Simulation summary

## Hf2SrBaO6 (No. 123), at 3 GPa
DFT (PBE) results
calculated smallest direct gap: 3.739 eV